α-cristobalite SiO2(101) slab with 4.9 single Si–OH groups per square nanometer of surface, reaction Y-O-H* + Zr(NMe2)4 → Y-O-Zr(NMe2)3* + HNMe2 (next cycle's ligand exchange; following O-H* + YCp3 → O-Y(C5H5)2* + CpH and then O-Y(C5H5)2* + H2O → O-Y(C5H5)(OH)* + CpH and then O-Y(C5H5)(OH)* + H2O → O-Y(OH)2* + CpH; the grafted Y is bonded to three O and one OH of the surface), 1.63 nm² surface cell by rev-vdW-DF2//r2SCAN+rVV10 (remark: not checked against measurements; a surface group had already gained or lost an atom, unlike in the equation; the starting fragment isn't quite the equation's) => adsorption energy before reaction (negative if bound) -1.78 eV, reaction energy (from the separated reactants to the separated products) -1.32 eV, reaction energy (from the separated reactants to the adsorbed products, before desorption) -2.19 eV, desorption energy of the gaseous product 0.87 eV